Simulation summary

According to rev-vdW-DF2, the adsorbed Si(CH₃)₂(OC(CF₃)(CHC(CF₃)(O))) species on the (111) facet of Ir has a minimum adsorbate–surface Si–Ir distance of 2.40 angstrom, a minimum adsorbate–surface C–Ir distance of 2.15 angstrom, a minimum adsorbate–surface O–Ir distance of 2.03 angstrom, a largest C-Si bond length inside the adsorbate of 1.88 angstrom, a Si–O bond distance in the adsorbate of 1.70 angstrom and a largest O-C bond length inside the adsorbate of 1.38 angstrom. According to rev-vdW-DF2, the cyclo[C(CH₂CH₃)(SiH)CHCHCHCH] ring adsorbed on Si-terminated IrSi(011) (b < a < c setting) has a minimum adsorbate–surface Si–Ir distance of 2.35 angstrom, a minimum adsorbate–surface C–Si distance of 1.93 angstrom, a minimum adsorbate–surface C–Ir distance of 2.45 angstrom, a d_max(C-C) within the adsorbate of 1.59 angstrom, a C–Si bond distance in the adsorbate of 1.95 angstrom and a Si–H bond distance in the adsorbate of 1.52 angstrom.